formula & symmetry & case & functional & result \\
\hline
B1 MgO & - & B–vacancy defect pair (B(Mg)–v(O)), charge 0, spin 1/2, about Cs symmetry & DD-PBE0 on HSE06 geometries & sum of B atomic spin populations 0.50 electrons; sum of Mg atomic spin populations 0.27 electrons; sum of O atomic spin populations 0.23 electrons \\
4H-SiC & P63mc & B–Sc defect pair (B(C)–Sc(Si)), 4H polytype, charge -1, spin 1/2, on the hexagonal site of C and the quasi-cubic site of Si, about Cs symmetry & hybrid DFT (HSE06) & sum of B atomic spin populations 0.55 electrons; sum of C atomic spin populations 0.17 electrons; sum of Sc atomic spin populations 0.20 electrons; sum of Si atomic spin populations 0.08 electrons \\
h-BN & - & C–vacancy defect pair (C(B)–v(B)), at the measured lattice, charge -1, spin 1/2, about Cs symmetry & r2SCAN on HSE06 geometries & sum of B atomic spin populations 0.01 electrons; sum of C atomic spin populations 0.00 electrons; sum of N atomic spin populations 0.99 electrons \\